* TaSiP (P4/nmm): SCAN enthalpy of formation -0.61 eV atom⁻¹
* MnRu₂Co (I4/mmm): DFT (PBEsol) (remark: not the ground state) average volume per atom 11.9 Å3/atom
* Nb3VAu2 (P-1): DFT (r2SCAN) calculated density 11.86 g cm⁻³, ⟨dNN⟩ 2.728 Å, a-axis lattice constant 5.518 Å, unit-cell parameter b 5.522 Å, lattice parameter c 7.115 Å
* NiCuAl4 (C2/m): DFT (LDA) density of states within about 0.2 eV of the Fermi energy 0.403 states/eV per atom
* Ir₂Ga₅ (C2/c): DFT (r2SCAN) density of states within about 0.4 eV of the Fermi energy 0.168 states/eV per atom, G_Hill 69.88 GPa, VRH-averaged elastic modulus E 176.3 GPa, Poisson's ratio (Hill) 0.262, longitudinal wave speed cL in a polycrystal 4.490 km/s, transverse acoustic velocity vT in polycrystalline form 2.551 km/s
* PuB₂C (R-3m), biaxial ε∥ = +3%, (10-10) plane: DFT (PBEsol) density of states within about 0.4 eV of the Fermi energy 1.374 states/eV per atom, degree of spin polarisation around EF 81.17 %, maximum site-projected spin moment 4.372 Bohr magnetons, energy difference ΔE with respect to the unstrained lattice 22.02 meV atom⁻¹, average in-plane normal stress (+ tensile, − compressive) 10.15 GPa
* Ga5H9 (I4mm), at 2 GPa: DFT (LDA) median optical transition energy 3.504 eV
* RhSnTe (P2₁/c): DFT (PBEsol) average volume per atom 22.0 Å3/atom